First-principles data

HfZr$_2$S$_6$ (space group No. 162) | r2SCAN+D3(BJ) | lattice constant a 6.327 Å | lattice constant c 5.847 Å | density 4.532 g/cm³ | mean distance to the nearest neighbour 2.541 Å | mean distance from Zr to its 6 nearest neighbours 2.562 Å
W$_2$MoCrN$_4$ (space group No. 187) | r²SCAN | lattice constant a 2.802 Å | lattice constant c 11.25 Å | density 12.41 g/cm³ | mean distance to the nearest neighbour 2.116 Å | shortest distance between two atoms 2.054 Å
Sr2Pd5P2 (space group P4/mmm) | r²SCAN | lattice constant a 4.270 Å | lattice constant c 8.858 Å
rocksalt InP (space group No. 225), W atom occupying an In lattice site, site fraction 1/16 | r²SCAN | lattice constant a 5.490 Å | mean distance from the doped site to its 6 nearest neighbours 2.517 Å | change in volume per atom -0.145 %